Computed values

CsRbPtCl4Br2 (I-4m2, #119) by DFT-PBEsol → stiffness matrix element C33 17.19 GPa, stiffness matrix element C44 8.13 GPa, Poisson's ratio (Voigt–Reuss–Hill average) 0.259, polycrystalline P-wave velocity 2.192 km/s, vt (polycrystal) 1.249 km/s, θD from elastic constants 133.6 K
GaAl2BN4 (P2/m, #10) by PET-OMat-S (machine-learned potential) → lowest Γ-point phonon frequency excluding acoustic modes (imaginary reported as negative) -526.9 cm^-1
CaPbP2O8 (C2/c, #15) by DFT-r2SCAN → absorption edge at α = 10 μm⁻¹ 2.978 eV, 589 nm reflectivity 11.44 %, refractive index n (λ = 589 nm) 2.022, extinction coefficient κ (λ = 589 nm) 0.012, refractive index n (λ = 193 nm) 1.560, extinction coefficient κ (λ = 193 nm) 0.165
In3GaAs3P (P4/mmm, #123), (001) plane strained biaxially by -2.4% by DFT-HSE06 → theoretical energy gap 0.0 eV
ordered In0.75Ga0.25Sb (I212121, #24) by TM (remark: doubtful: it includes the strain energy of another functional's geometry) → enthalpy of formation 0.0 eV per atom
tin monophosphide (SnP) (R-3m, #166) by r²SCAN+D3(BJ) → crystallographic density Dx 4.646 g cm⁻³, ⟨dNN⟩ 2.531 angstrom, cell parameter a 3.920 angstrom, lattice parameter c 24.12 angstrom, ⟨d⟩ from the Sn site to its 4 NNs 2.609 angstrom; vs experimental value: SnP (GeP type, tetragonal, I4mm): density 5.68 g/cm³ (high-pressure phase quenched to ambient, powder X-ray diffraction)
UPt2Si2 (I4/mmm, #139) by DFT-PBEsol → crystallographic density Dx 13.81 g cm⁻³, ⟨dNN⟩ 2.506 angstrom, cell parameter a 3.987 angstrom, lattice parameter c 10.35 angstrom, ⟨d⟩ from the Pt site to its 4 NNs 2.464 angstrom
Y2CoPt3Si4 (P-4m2) by DFT-r2SCAN → volume per atom 17 A^3/atom
Ba2Mg3Sb2O2 (I4/mmm, #139) by DFT-PBEsol → average electron effective mass 0.26 m_e
YCdAsO (P4/nmm, #129) by DFT-r2SCAN → lowest Γ-point phonon frequency excluding acoustic modes (imaginary reported as negative) 39.57 cm^-1
SrAgTeBr (P4/nmm, #129), lattice fixed to that of SrAgTeCl by DFT-PBEsol → stiffness matrix element C13 35.71 GPa, stiffness matrix element C33 57.70 GPa, stiffness matrix element C44 10.64 GPa, Poisson's ratio (Voigt–Reuss–Hill average) 0.355, polycrystalline P-wave velocity 3.288 km/s, vt (polycrystal) 1.559 km/s
rock-salt cadmium sulphide (Fm-3m, #225), (110) plane strained biaxially by -1.5% by DFT-r2SCAN → strain energy Es 4.538 meV per atom, mean in-plane normal stress in the tension-positive convention -2.204 GPa
RuCo2Si4 (R-3m, #166) by DFT (LDA) → enthalpy of formation -0.5 eV per atom
PdCoSn6 (R-3, #148) by DFT-HSE06 → volume per atom 23 A^3/atom
Mn2Li5Ga (Pbam) by PET-OMat-S (machine-learned potential) (remark: without LO-TO splitting) → highest-frequency Γ mode without LO–TO splitting 392 cm^-1
Sc3Co2Ga (P4/mmm, #123), ↑↓↑↓ spin stacking of (100) planes by BEEF-vdW → total magnetic moment per atom 0.0 Bohr magnetons per atom
CaEu2Al6Ge6 (P-31m), -4.5% biaxial strain in the (0001) plane by DFT-PBEsol → volume per atom 20 A^3/atom
NiMo2Si2 (C2/m, #12), +1% [001] uniaxial strain by OFR2 → electronic density of states near the Fermi level (within about 0.2 eV) 0.468 states/eV per atom
Na2ZrSO6 (R-3, #148) by DFT-PBEsol (remark: doubtful) → reciprocal of the direction-averaged inverse hole effective mass 1.995 m_e, polycrystalline shear modulus in the Voigt-Reuss-Hill approximation 80.94 GPa, Young's modulus (Voigt–Reuss–Hill average) 209.0 GPa, stiffness matrix element C44 69.29 GPa, Poisson's ratio (Voigt–Reuss–Hill average) 0.291, polycrystalline P-wave velocity 7.963 km/s
Zr3GaN (Cmcm), +1% uniaxial strain along [001] by PET-OMAD-S (machine-learned potential) → volume per atom 17 A^3/atom
chalcopyrite silver aluminium selenide, +0.8% [110] uniaxial strain by LMBJ → theoretical minimum direct energy gap 2.353 eV; vs experimental value: unstrained AgAlSe2 (chalcopyrite, I-42d): band gap 2.55 eV
chalcopyrite CuBSe2 by DFT-PBEsol → reciprocal of the direction-averaged inverse hole effective mass 0.338 m_e, optical transition energy (median) 4.460 eV
dinickel silicide (Ni2Si) (Fm-3m, #225) by PBEsol+DMFT → largest paramagnetic-state d-shell local moment at long times 0.070 μ_B, largest instantaneous d-electron local moment 0.980 μ_B, effective mass enhancement 1.241
LuRu2BP (Cmcm, #63) by DFT-r2SCAN → volume per atom 15 A^3/atom